First-principles data

With PBEsol on r2SCAN+rVV10 geometries, we obtain for Hf-for-Zr substitution at the (100)-plane 180° ferroelectric domain wall in o-phase (Pca2_1) Hf0.5Zr0.5O2 (tetragonal distortion pattern retained, polar layers in registry, alternating (001) cation planes, q = 0, defect at fractional coordinates (0.5, 0, 0.5) of the nonpolar parent, 51 Å² of wall per defect) (remark: not checked against measurements) a size of its energy difference between the two domains of 0.000 eV.

With transition-state theory on rev-vdW-DF2//r2SCAN+rVV10, we obtain for the reaction Hf(OtBu)4 → Hf(OtBu)3* + OtBu* (Hf(OtBu)4 = tetrakis(tert-butoxo)hafnium) on amorphous WO3 with 4.1 OH/nm² (model of the native oxide on W) (1.46 nm² periodic slab, gas held at 10 Pa) (remark: this method missed its lab check on sticking probabilities; a higher saddle may lie on the way; one patch of a glass that a learned potential made; the product can fall back, so it assumes a further step that takes 1 s; with estimated vibrations) a log10 of the net rate per site in s⁻¹, ignoring competing reactions (150 °C) of -3.5, a log10 of the net rate per site in s⁻¹, ignoring competing reactions (250 °C) of -6.4, a log10 of the net rate per site in s⁻¹, ignoring competing reactions (350 °C) of -8.4 and a log10 of the net rate per site in s⁻¹, ignoring competing reactions (450 °C) of -9.8.

Calculations on perovskite-phase NaTaO3 ((001) film at +3% biaxial strain, space group Cc, pseudocubic axes a ≤ b) with r2SCAN+rVV10 (remark: this method missed its lab check; the cell is polar, so this may be a frozen ferroelectric's response; r2SCAN+rVV10 missed a lab check of how strain shifts anatase's soft mode; the soft mode is very sensitive to the pseudopotentials) yield a soft-mode frequency along a of 75 cm-1, a soft-mode frequency along b of 75 cm-1, a soft-mode frequency along c of 56 cm-1, a soft-mode share of the ionic permittivity along a of 0.42, a soft-mode share of the ionic permittivity along b of 0.45 and a soft-mode share of the ionic permittivity along c of 0.13.

With ωB97M-V//ωB97X-D3(BJ), we obtain for the gas-phase dissociation TiF4(thf)⁻ → TiF3(thf)⁻ (as loosely held pieces) + F (thf: tetrahydrofuran) (remark: not checked against measurements; a ground state's spin is unsure) a dissociation energy at 0 K of 6.28 eV.

With DLPNO-CCSD(T)/CBS//B3LYP-D4 plus ωB97M-V/SMD solvation, we obtain for the cleavage of the Ge–H bond in the SiGe cluster model GeH2(SiH3)-H by aqueous F⁻ (with 3 extra water molecules treated explicitly, 1 mol L⁻¹ etchant, direct pathway involving no adduct) (remark: this method missed its lab check; ωB97M-V's barriers for Ge and SiGe are far above those from measured etch rates) a Gibbs energy barrier at 25 °C (largest rise from the reactants or any minimum reached first) of 194.8 kJ/mol and a log10 of the Eyring rate per bond in s⁻¹ (25 °C, 1 mol/L of etchant) of -21.3.

With r2SCAN+rVV10, we obtain for In(EtCp) adsorbed on bare Cu(111) (coverage 1.14 per nm², intact) a shortest bond from adsorbate In to surface Cu of 2.61 Å, a largest change in In-C bond length on adsorption of -0.205 Å, a largest change in C-C bond length on adsorption of 0.019 Å and a largest change in C-H bond length on adsorption of 0.010 Å.

With r²SCAN, we obtain for a Zn atom (neighbours O at 1.93, 1.95, 1.95 and 2.05 Å; nearest metal Zn at 2.78 Å) in amorphous In-Ga-Zn-O (In:Ga:Zn = 2:1:2) (no defects, quench #4) (remark: not checked against measurements; a learned potential made the glass) an initial-state Zn 1s binding-energy shift (relative to its element's mean in the defect-free film) of 0.11 eV.

With PBEsol, we obtain for polar o-Hf0.5Zr0.5O2 co-doped with cation-site V (12.5%) and anion-site N (6.25%) (no applied stress, one SQS realization with cell contents Hf14Zr14V4O60N4) (remark: not checked against measurements) a mean optical permittivity of 5.75.

With r²SCAN, we obtain for P incorporated on the O sublattice (P_O) in monoclinic hafnium oxide (net defect charge +5, phosphorus displaced on relaxation to a quasi-interstitial position by the empty threefold oxygen site) a distance from P to O (the nearest O among the neighbors of P and of its starting site) of 1.57 Å, a stretching force constant between P and O (the nearest O among the neighbors of P and of its starting site) of 28.6 eV/Å², a distance from P to O (the 2nd nearest O among the neighbors of P and of its starting site) of 1.58 Å, a stretching force constant between P and O (the 2nd nearest O among the neighbors of P and of its starting site) of 26.9 eV/Å², a distance from P to O (the 3rd nearest O among the neighbors of P and of its starting site) of 1.62 Å and a stretching force constant between P and O (the 3rd nearest O among the neighbors of P and of its starting site) of 20.7 eV/Å².

Calculations on the reaction AlH(CH3)2Cl* + TiCl3* → Al(CH3)2Cl* + TiHCl3* on Al-terminated γ-TiAl(110) with harmonic transition-state theory on RPBE//rev-vdW-DF2 (remark: the barrier may be far too high, as the path may not begin at the reactant's lowest pose; the path may not begin at the reactant's pose; no saddle, as the path falls straight to the products) yield a log10 of the backward rate constant in s⁻¹ (300 °C, per site at unit coverages) of 3.4.

Calculations on the reaction Ca(acac)2* → Ca vacancy + Ca(acac)2(g) at a top Ca atom (originally bonded to 7 F) on CaF2(111) surface (1.52 nm^2 surface supercell) with ωB97M-V//r2SCAN+rVV10 (remark: not checked against measurements; crowded by its periodic images) yield a desorption energy of the etch product of 4.61 eV.

With DD-r2SCAN, we obtain for Ag incorporated on the Al sublattice (Ag_Al) in corundum (alumina) (lowest-energy configuration for each charge state) (remark: not checked against measurements) a lowest principal value of the elastic dipole (positive if it expands the crystal) (charge -2, Fermi level at the valence band top) of 9.4 eV, a middle principal value of the elastic dipole (positive if it expands the crystal) (charge -2, Fermi level at the valence band top) of 34.7 eV and a highest principal value of the elastic dipole (positive if it expands the crystal) (charge -2, Fermi level at the valence band top) of 34.7 eV.

With RPBE//r2SCAN+rVV10, we obtain for the etch step *AlI + *I → AlI2(g) (the Al is an adatom, and takes I from the terrace) on Al(111) with 3.6 I per nm² on its terrace (1.10 nm² cell) (remark: not checked against measurements; other bonds change too; the open-shell product is less sure) a desorption energy of the gaseous product of 1.42 eV.

With r²SCAN, we obtain for interstitial H (H_i) diffusion in monoclinic gallium oxide (path: the lowest for long-range travel along one line, charge +1) (remark: not checked against measurements) a lowest principal value of the saddle's elastic dipole less the ground state's orientation average (positive if it expands the crystal) of -8.0 eV, a middle principal value of the saddle's elastic dipole less the ground state's orientation average (positive if it expands the crystal) of -1.9 eV and a highest principal value of the saddle's elastic dipole less the ground state's orientation average (positive if it expands the crystal) of 1.0 eV.

Calculations on the reaction Ru(tmm)(CO)3 → Ru(tmm)(CO)2* + CO (Ru(tmm)(CO)3 = tricarbonyl(trimethylenemethane)ruthenium) at a full inhibitor layer of acetylacetone (enol) (bound by Hacac + NH2* → C5H7O2* + NH3; 3.4 per nm²) on amorphous Si3N4 with surface densities of 4.3 NH2 and 4.3 NH per nm² (simulation cell cross-section 1.16 nm²) with rev-vdW-DF2//r2SCAN+rVV10 (remark: not checked against measurements; from a constrained structure, not a true saddle; its edge-sharing tetrahedra may be unusually reactive; one patch of a glass that a learned potential made; the slab has a lower form) yield a transition-state energy (relative to the separated reactants) of 6.03 eV, an activation barrier (from the adsorbed state) of 6.45 eV and a shift of the transition-state energy by the inhibitor (inhibited less uninhibited surface, each at its best site) of 5.04 eV.

Calculations on gaseous TeH(SiH3) (name: hydrido(silyl)tellurium) with binary-encounter-Bethe (BEB) theory on Hartree-Fock orbitals with an ωB97M-V threshold (remark: not checked against measurements) yield a total electron-impact ionization cross section at 70 eV of 9.99 Å², a total electron-impact ionization cross section at 100 eV of 9.09 Å², a total electron-impact ionization cross section at 200 eV of 6.54 Å², a total electron-impact ionization cross section at 500 eV of 3.56 Å² and a total electron-impact ionization cross section at 1000 eV of 2.09 Å².

With optB88-vdW on rev-vdW-DF2 geometries, we obtain for an ordered monolayer of the thiol C8H18S (R-SH → RS* + H*, R = octyl, H* on a surface anion) on bare wurtzite ZnO(10-10) (surface density 2.98 molecules per nm², 1 in each cell) (remark: not checked against measurements) a reaction energy per molecule (from the uncoated surface and the gas, negative if favourable) of -2.81 eV.

With LC-ωPBE-D3(BJ)/SMD//B3LYP-D4, we obtain for Si–O bond cleavage in Si(OSiH3)F2-OSiH3 (a cluster model of SiO2) by H3PO4 in aqueous solution (1 M etchant, 3 more waters treated explicitly, associative channel) (remark: this method missed its lab check; in ωB97M-V/SMD it lies below a neighboring minimum, so is no barrier from that side) a Gibbs energy of the first transition state relative to the separated reactants (Si-O forms, 25 °C) of 23.9 kJ/mol and a Gibbs energy of the second transition state relative to the separated reactants (2 H transfers, 25 °C) of 50.1 kJ/mol.

With a collision-limit estimate on ωB97M(2)//PBE0-D3(BJ), we obtain for the gas-phase reaction GaMe2(SiH3) → GaMe2 + SiH3 (remark: not checked against measurements) a log10 of an upper bound on the high-pressure rate constant in s⁻¹ (200 °C) of -14.5, a log10 of an upper bound on the high-pressure rate constant in s⁻¹ (300 °C) of -8.9 and a log10 of an upper bound on the high-pressure rate constant in s⁻¹ (400 °C) of -5.0.

Calculations on the first TS of the aqueous MoO2(OH)-OMoO2OH + HF reaction (Mo-O bond breaking, cluster model of MoO3) (3 further explicit waters, etchant at 1 mol/L, a path on which the metal first binds the new group; at this point: Mo-F forms and H transfer) with ωB97M-V/SMD//B3LYP-D4 yield a Mo-O Wiberg bond order (bond to the leaving group) of 0.77, an intrinsic atomic orbital charge on the central Mo of 1.93 e, an intrinsic atomic orbital charge on the leaving O of -0.82 e and a Mo-F Wiberg bond order (forming bond) of 0.17.

Calculations on randomly placed interstitial B atoms in Ti (P63/mmc) (6.2 per 100 lattice sites) with LDA on PBEsol geometries yield a density of states at the Fermi level of 1.0 states/(eV atom).

With PBEsol, we obtain for SrNi12B6 (R-3m) (r2SCAN structure) a product ρλ of resistivity and mean free path (constant mean free path, along a) of 14.3 ×10⁻¹⁶ Ω m², a product ρλ of resistivity and mean free path (constant mean free path, along c) of 14.1 ×10⁻¹⁶ Ω m² and a product ρλ of resistivity and mean free path (constant mean free path, from the conductivity's mean over directions) of 14.2 ×10⁻¹⁶ Ω m².

Calculations on Sc on Mo's site at the 1/2⟨111⟩ screw dislocation in Mo (Im-3m) (Burgers vector 1/2⟨111⟩, line along ⟨111⟩, one defect per 8.1 Å of line) with RPBE on PBEsol geometries (remark: the same calculation in r2SCAN missed its lab check in other metals) yield a binding energy to the dislocation (positive if they attract) of 0.19 eV.

With ωB97M-V//ωB97X-D3(BJ), we obtain for the gas-phase ion-pair dissociation e⁻ + SiClBr2I → SiClBrI⁺ + Br⁻ + e⁻ (remark: not checked against measurements) a thermochemical threshold energy at 0 K of 7.98 eV.